crystal & symmetry & theory & bare Drude plasma energy [eV] & lowest of the three principal unscreened plasma energies [eV] & lowest plasmon energy [eV] & αs (opaque sample) [%] & T_lum (film thickness 10 nm) [%] & width of the energy range where the principal components of Re ε differ in sign [eV] \\
\hline
YHfPt₄Si₂ & Amm2 & DFT-r2SCAN & 3.26 & 2.13 & 18.02 & 52 & 21 & 0.00 \\